Simulation summary

| Formula | Space group | Method | Alloy formation enthalpy from the P21/m parent compounds Na$_{2}$HOCl and Na$_{2}$HOBr [meV atom⁻¹] |
|---|---|---|---|
| Na$_{4}$H$_{2}$O$_{2}$BrCl | Pm | PBEsol+D3 | 3.030 |